## Sr2TiO9P2 (Cc), T = 600 K
r²SCAN results
wavenumber below which modes carry 50% of the heat in a polycrystal with 100 nm grains: 97 1/cm
wavenumber below which modes carry 90% of the heat in a polycrystal with 100 nm grains: 727 1/cm

## Ni4ZnO5 (Immm), T = 300 K
r²SCAN+U results
wavenumber below which modes carry 50% of the heat in a polycrystal with 100 nm grains: 124 1/cm
wavenumber below which modes carry 90% of the heat in a polycrystal with 100 nm grains: 281 1/cm